Q: What does rev-vdW-DF2 give for the band of the antisymmetric C-H stretch of CH3 bonded to N (the higher in wavenumber of 2 such; 5 modes per cell) at the reacting site after the step O-SiMe3* + Sn(NMe2)4 → O-Sn(NMe2)3* + SiMe3(NMe2) (earlier: SiMe3(NMe2) binds at O-H and loses NMe2 as HNMe2) on α-cristobalite SiO2(101) with 4.9 single silanols per nm² (1.6 nm² cell) (remark: such values missed their lab check in r2SCAN+rVV10; the product may have lower forms)?
A: The harmonic wavenumber (intensity-weighted mean) is 3022 cm-1.

Q: What does PBEsol give for the band of the C-N stretch of N bonded to C and Mo (mixed with the symmetric Mo-N stretch of N bonded to C and Mo; the highest in wavenumber of 3 such; one mode per cell) at the reacting site after the step Si-H* + Mo(NtBu)2(NMe2)2 → Si-Mo(NtBu)2(NMe2)* + HNMe2 on H-terminated Si(100)-(2×1) (one H per dimer atom) (slab model with a cell area of 1.2 nm²) (remark: the product may have lower forms)?
A: The harmonic wavenumber is 1243 cm-1.

Q: What does rev-vdW-DF2 give for the band of the Si-N stretch of NH2 bonded to Si (mixed with the motion of the slab's own bonds; 4 modes per cell) at the reacting site before the step N-H* + HfCl4 → N-HfCl3* + HCl on β-Si3N4(0001) with NH2 and NH coverages of 6.0 and 6.0 nm⁻² (slab model with a cell area of 1.5 nm²) (remark: such values missed their lab check in r2SCAN+rVV10)?
A: The harmonic wavenumber (intensity-weighted mean) is 811 cm-1.